- V2O5 (001) (P21/m)/GdVO4 (100) (I41/amd) heterostructure: r2SCAN+rVV10 with HSE06 band edges (remark: 4f levels left out) valence band offset (V2O5 relative to GdVO4) -1.59 eV, conduction band offset (V2O5 relative to GdVO4) -3.21 eV
- ZnS (0001)A (P63mc) [4H polytype] covered by Co2MnSi (111) (Fm-3m): r2SCAN+rVV10 with HSE06 band edges (remark: this method failed a lab check: a barrier's change between two metals on one substrate) φBn 1.02 eV, φBp 2.42 eV
- SiO2 (01-11) (P3221) covered by SrSn (010) (Cmcm): r2SCAN+rVV10 (remark: this method failed a lab check: work of separation) work of separation per unit area 1.08 J m-2
- Hf6ZrSnO16 in P-42m: G0W0 with spin-orbit coupling calculated bandgap energy 6.66 eV
- Zr6BeGe2 in P-62m, #189: r²SCAN calculated density 6.57 g/cc, energy above the convex hull of competing phases 31 meV atom⁻¹, cohesion energy 5.62 eV/atom, density of states at the Fermi energy 1.14 per eV per atom
- a-HfO2/Sb3Hf interface: r²SCAN (remark: a learned potential made the glass; this method failed a lab check: effective work function on HfO₂) eWF 4.19 eV
- CdTe (111)A (F-43m)/MoTe2 (0001) (P63/mmc) heterostructure, fit 2: r2SCAN+rVV10 with HSE06 band edges valence band offset (CdTe relative to MoTe2) 0.297 eV, conduction band offset (CdTe relative to MoTe2) 0.380 eV; vs experimental value: the interface of MoTe2 with CdTe: valence band offset = 0.03 eV (MoTe2's edge is the higher, CdTe(111) film on MoTe2(0001), photoemission)
- Hf4Nb2ZnB10 in R-3m, #166: r²SCAN calculated density 9.82 g/cc, energy above the convex hull of competing phases 60 meV atom⁻¹, cohesion energy 6.88 eV/atom, density of states at the Fermi energy 0.24 per eV per atom